Computed values

cubic O$_{3}$Y$_{2}$ [Ia-3, no. 206], hafnium-on-yttrium substitution next to a missing oxygen atom, minimum-energy configuration at every charge state
functional: HSEsol
remark: not checked against measurements
lowest principal elastic dipole moment at charge -1 and E$_{F}$ = E$_{v}$ (positive sign: defect expands the lattice): -3.8 eV
second-largest principal value of the elastic dipole tensor P$_{ij}$ at q = -1 with the Fermi level at the valence band edge (positive sign for expansion): 0.5 eV
largest principal elastic dipole component, q = -1, Fermi level referenced to and set at the VBM (positive sign for lattice dilation): 2.4 eV

baddeleyite-type HfO$_{2}$, fluorine-on-oxygen substitution next to a zirconium-on-hafnium substitution, minimum-energy configuration at every charge state
functional: HSE06
remark: not checked against measurements
lowest principal elastic dipole moment at charge +1 and E$_{F}$ = E$_{v}$ (positive sign: defect expands the lattice): -2.2 eV
second-largest principal value of the elastic dipole tensor P$_{ij}$ at q = +1 with the Fermi level at the valence band edge (positive sign for expansion): 2.6 eV
largest principal elastic dipole component, q = +1, Fermi level referenced to and set at the VBM (positive sign for lattice dilation): 3.6 eV

3C-CSi [F-43m, no. 216], interstitial palladium atom, in the most stable geometry along its diffusion pathway
functional: HSE06
remark: not checked against measurements
lowest principal elastic dipole moment at charge +1 and E$_{F}$ = E$_{v}$ (positive sign: defect expands the lattice): 19.7 eV
second-largest principal value of the elastic dipole tensor P$_{ij}$ at q = +1 with the Fermi level at the valence band edge (positive sign for expansion): 23.7 eV
largest principal elastic dipole component, q = +1, Fermi level referenced to and set at the VBM (positive sign for lattice dilation): 36.4 eV

Si-I, substitutional sulfur atom next to an interstitial hydrogen atom, minimum-energy configuration at every charge state
functional: DD-r2SCAN
algebraically smallest eigenvalue of P$_{ij}$, the elastic dipole tensor, in the 0 charge state (positive if the crystal expands): 2.1 eV
second-largest principal component of the elastic dipole tensor for charge state 0 (positive if the defect expands the lattice): 2.1 eV
largest principal value of the elastic dipole tensor in charge state 0 (positive for lattice expansion): 3.9 eV

ZB InP, carbon-on-phosphorus substitution next to an interstitial hydrogen atom, minimum-energy configuration at every charge state
functional: DD-r2SCAN
algebraically smallest eigenvalue of P$_{ij}$, the elastic dipole tensor, in the 0 charge state (positive if the crystal expands): -4.9 eV
second-largest principal component of the elastic dipole tensor for charge state 0 (positive if the defect expands the lattice): -4.9 eV
largest principal value of the elastic dipole tensor in charge state 0 (positive for lattice expansion): -0.1 eV

monoclinic O$_{2}$Zr [P2$_{1}$/c, no. 14], interstitial cobalt atom, in the most stable geometry along its diffusion pathway
functional: HSE06
remark: a rival form or path lies close; the supercell may bias an open shell's anisotropy; not checked against measurements
lowest principal elastic dipole moment at charge +3 and E$_{F}$ = E$_{v}$ (positive sign: defect expands the lattice): 2.0 eV
second-largest principal value of the elastic dipole tensor P$_{ij}$ at q = +3 with the Fermi level at the valence band edge (positive sign for expansion): 12.5 eV
largest principal elastic dipole component, q = +3, Fermi level referenced to and set at the VBM (positive sign for lattice dilation): 15.8 eV

wurtzite GaN [P6$_{3}$mc, no. 186], calcium-on-gallium substitution next to a manganese-on-gallium substitution, minimum-energy configuration at every charge state
functional: DD-r2SCAN
remark: not checked against measurements
lowest principal elastic dipole moment at charge +1 and E$_{F}$ = E$_{v}$ (positive sign: defect expands the lattice): 7.7 eV
second-largest principal value of the elastic dipole tensor P$_{ij}$ at q = +1 with the Fermi level at the valence band edge (positive sign for expansion): 13.3 eV
largest principal elastic dipole component, q = +1, Fermi level referenced to and set at the VBM (positive sign for lattice dilation): 15.6 eV

β-Ga$_{2}$O$_{3}$ [C2/m, no. 12], calcium-on-gallium substitution next to a magnesium-on-gallium substitution, minimum-energy configuration at every charge state
functional: r²SCAN
remark: not checked against measurements
algebraically smallest eigenvalue of P$_{ij}$, the elastic dipole tensor, in the 0 charge state (positive if the crystal expands): 6.2 eV
second-largest principal component of the elastic dipole tensor for charge state 0 (positive if the defect expands the lattice): 20.9 eV
largest principal value of the elastic dipole tensor in charge state 0 (positive for lattice expansion): 24.6 eV

wurtzite AlN, titanium-on-aluminum substitution next to a zinc-on-aluminum substitution, minimum-energy configuration at every charge state
functional: HSE06
remark: not checked against measurements
lowest principal elastic dipole moment at charge +1 and E$_{F}$ = E$_{v}$ (positive sign: defect expands the lattice): 8.0 eV
second-largest principal value of the elastic dipole tensor P$_{ij}$ at q = +1 with the Fermi level at the valence band edge (positive sign for expansion): 8.6 eV
largest principal elastic dipole component, q = +1, Fermi level referenced to and set at the VBM (positive sign for lattice dilation): 9.7 eV

zinc-blende AlAs, zinc-on-aluminum substitution, minimum-energy configuration at every charge state
functional: DD-r2SCAN
remark: not checked against measurements
algebraically smallest eigenvalue of P$_{ij}$, the elastic dipole tensor, in the 0 charge state (positive if the crystal expands): -4.3 eV
second-largest principal component of the elastic dipole tensor for charge state 0 (positive if the defect expands the lattice): 2.3 eV
largest principal value of the elastic dipole tensor in charge state 0 (positive for lattice expansion): 2.3 eV

sapphire (Al$_{2}$O$_{3}$), calcium-on-aluminum substitution next to a missing oxygen atom, minimum-energy configuration at every charge state
functional: DD-r2SCAN
remark: not checked against measurements
lowest principal elastic dipole moment at charge -1 and E$_{F}$ = E$_{v}$ (positive sign: defect expands the lattice): 5.8 eV
second-largest principal value of the elastic dipole tensor P$_{ij}$ at q = -1 with the Fermi level at the valence band edge (positive sign for expansion): 21.7 eV
largest principal elastic dipole component, q = -1, Fermi level referenced to and set at the VBM (positive sign for lattice dilation): 22.7 eV

rutile O$_{2}$Sn, interstitial hafnium atom, in the most stable geometry along its diffusion pathway
functional: r²SCAN
remark: not checked against measurements
lowest principal elastic dipole moment at charge +4 and E$_{F}$ = E$_{v}$ (positive sign: defect expands the lattice): 15.6 eV
second-largest principal value of the elastic dipole tensor P$_{ij}$ at q = +4 with the Fermi level at the valence band edge (positive sign for expansion): 18.1 eV
largest principal elastic dipole component, q = +4, Fermi level referenced to and set at the VBM (positive sign for lattice dilation): 29.1 eV

ZrSiO4 [I41/amd], La on Zr's site next to a vacancy of O, in its lowest form at each charge
functional: r²SCAN
remark: not checked against measurements
lowest principal elastic dipole moment at charge +1 and E$_{F}$ = E$_{v}$ (positive sign: defect expands the lattice): 15.1 eV
second-largest principal value of the elastic dipole tensor P$_{ij}$ at q = +1 with the Fermi level at the valence band edge (positive sign for expansion): 15.8 eV
largest principal elastic dipole component, q = +1, Fermi level referenced to and set at the VBM (positive sign for lattice dilation): 28.5 eV